Calculated properties

Si$_{3}$GeO$_{8}$ [C2], neutral Ge-on-Si antisite (site 1 of 2), 24-atom supercell | RPBE | calculated width of the largest electronic gap close to E$_{F}$ 4.440 eV | calculated HOMO-LUMO gap 4.440 eV